DFT results

WIrCoCu (#216) by HSE06 (remark: doubtful) -> density of states within about 0.2 eV of the Fermi level 0.411 states/eV per atom, largest spin moment on one atom 1.663 μB
SnSiC₄P₈ (#215) by r²SCAN+D3(BJ) -> density of states within about 0.4 eV of the Fermi level 0.561 states/eV per atom
tetragonal YNbO₄, biaxially strained by +2% in the (001) plane by PBEsol (remark: doubtful) -> hole mass (harmonic mean over directions) 1.805 m_e
TaNb4P5 (R-3m), at 6 GPa by r²SCAN+rVV10 -> density of states within about 0.2 eV of the Fermi level 0.685 states/eV per atom
Ca₂NiZn₂ (#71) by PET-OMat-S (machine-learned potential) -> volume 22 Å³ per atom
MgHg₅SeTe₅ (#156), -0.75% strain applied along the [1-100] axis by HSE06 -> theoretical smallest direct gap 0.181 eV
Ta₃Co₂ (#139) by r2SCAN -> density of states within about 0.2 eV of the Fermi level 1.124 states/eV per atom
D03 Mn₃Si by MS-PBEl -> net magnetic moment 0.8 μB per atom